DFT results

With r²SCAN, we obtain for PtNiGe in No. 129 a mass density of 13.31 g cm⁻³, a nearest-neighbor distance averaged over all atoms of 2.391 angstrom, a cell parameter a of 3.641 angstrom, a c lattice constant of 6.145 angstrom and a ⟨d⟩ from the Pt site to its 13 NNs of 2.843 angstrom.
Calculations on BeZnTe2 in P-4m2 with r²SCAN yield a mass density of 5.357 g cm⁻³, a nearest-neighbor distance averaged over all atoms of 2.518 angstrom, an average distance between Zn and its 4 nearest neighbours of 2.622 angstrom and an average distance between Be and its 4 nearest neighbours of 2.483 angstrom.
With r²SCAN, we obtain for In2SiS in I-42d a mass density of 4.426 g cm⁻³, a nearest-neighbor distance averaged over all atoms of 2.583 angstrom, a cell parameter a of 5.965 angstrom, a c lattice constant of 12.22 angstrom and an average distance between In and its 4 nearest neighbours of 2.605 angstrom.
With r²SCAN, we obtain for B2NAs in No. 31 a mass density of 4.795 g cm⁻³, a nearest-neighbor distance averaged over all atoms of 1.706 angstrom, a cell parameter a of 2.992 angstrom, a cell length b of 5.230 angstrom, a c lattice constant of 4.894 angstrom and a ⟨d⟩ from the As site to its 4 NNs of 1.993 angstrom.
Calculations on PbZn3Se2STe in Cm with HSE06 yield a mass density of 5.710 g cm⁻³, a nearest-neighbor distance averaged over all atoms of 2.510 angstrom, a cell parameter a of 8.154 angstrom, a cell length b of 8.562 angstrom, a c lattice constant of 6.058 angstrom and a β (conventional cell) of 97.52 deg.
Calculations on CaZrF6 in No. 12 with PBEsol yield a mass density of 2.643 g cm⁻³, a nearest-neighbor distance averaged over all atoms of 2.039 angstrom, a cell parameter a of 10.42 angstrom, a cell length b of 6.018 angstrom, a c lattice constant of 6.017 angstrom and a β (conventional cell) of 125.3 deg.
With r²SCAN, we obtain for Pt6AgSb in No. 225 a mass density of 18.09 g cm⁻³, a nearest-neighbor distance averaged over all atoms of 2.832 angstrom, a cell parameter a of 8.011 angstrom and a ⟨d⟩ from the Ag site to its 12 NNs of 2.832 angstrom.
With r²SCAN, we obtain for Ru2Rh4InGa5 in No. 139 a mass density of 10.65 g cm⁻³, a nearest-neighbor distance averaged over all atoms of 2.613 angstrom, a cell parameter a of 4.298 angstrom, a c lattice constant of 18.17 angstrom, an average distance between Ga and its 8 nearest neighbours of 2.621 angstrom and an average distance between In and its 8 nearest neighbours of 2.672 angstrom.
With r²SCAN, we obtain for VMo in P4/nmm (4 + 4 superlattice) a mass density of 8.431 g cm⁻³, a nearest-neighbor distance averaged over all atoms of 2.647 angstrom, a cell parameter a of 3.085 angstrom, a c lattice constant of 12.16 angstrom, an average distance between Mo and its 8 nearest neighbours of 2.687 angstrom and an average distance between V and its 8 nearest neighbours of 2.632 angstrom.
With HSE06+D3, we obtain for Zn2Ga2S5 in No. 164 a mass density of 4.096 g cm⁻³, a nearest-neighbor distance averaged over all atoms of 2.320 angstrom, a cell parameter a of 3.650 angstrom, a c lattice constant of 15.13 angstrom and a ⟨d⟩ from the Zn site to its 6 NNs of 2.512 angstrom.
Calculations on L12 PtNi3 in Pm-3m (-1% biaxial strain in the (110) plane) with r²SCAN yield a mass density of 13.10 g cm⁻³, a nearest-neighbor distance averaged over all atoms of 2.536 angstrom, a minimum first-shell distance around Pt of 2.536 angstrom, a maximum first-shell bond length around platinum of 2.586 angstrom and an ε⊥ (normal to the (110) plane) of 0.946 %.
Calculations on Mg3La in No. 221 with PBEsol yield a mass density of 3.232 g cm⁻³, a nearest-neighbor distance averaged over all atoms of 3.376 angstrom, a cell parameter a of 4.775 angstrom and a ⟨d⟩ from the La site to its 12 NNs of 3.376 angstrom.
With r²SCAN, we obtain for Zr4AlAsN2 in No. 187 a mass density of 6.348 g cm⁻³, a nearest-neighbor distance averaged over all atoms of 2.433 angstrom, a cell parameter a of 3.349 angstrom, a c lattice constant of 13.32 angstrom and a ⟨d⟩ from the Zr site to its 3 NNs of 2.296 angstrom.
Calculations on Ba2LaAuO6 in Fm-3m with r²SCAN yield a mass density of 7.375 g cm⁻³, a nearest-neighbor distance averaged over all atoms of 2.235 angstrom, a cell parameter a of 8.601 angstrom and a ⟨d⟩ from the La site to its 6 NNs of 2.307 angstrom.
Calculations on Zr2Ti2Ru in R-3m with r²SCAN yield a mass density of 6.821 g cm⁻³, a nearest-neighbor distance averaged over all atoms of 2.685 angstrom, a cell parameter a of 4.674 angstrom, a c lattice constant of 14.64 angstrom and a ⟨d⟩ from the Zr site to its 14 NNs of 3.087 angstrom.
Calculations on AuGaSSe in R3m with r2SCAN+D3(BJ) yield a mass density of 6.640 g cm⁻³, a nearest-neighbor distance averaged over all atoms of 2.422 angstrom, a cell parameter a of 3.945 angstrom, a c lattice constant of 42.05 angstrom and a ⟨d⟩ from the Au site to its 4 NNs of 2.409 angstrom.